Compound & Space group & Case & Theory & Density of states within about 0.4 eV of the Fermi energy [states/eV per atom] & Energy relative to the unstrained structure [meV/atom] & Uniaxial normal stress (compression negative) [GPa] \\
\hline
VNbTa$_{2}$Ti$_{2}$C$_{6}$ & Amm2, no. 38 & uniaxial strain ε = -4.5% along [001] & DFT (PBEsol) & 0.374 & 47.59 & -35.27 \\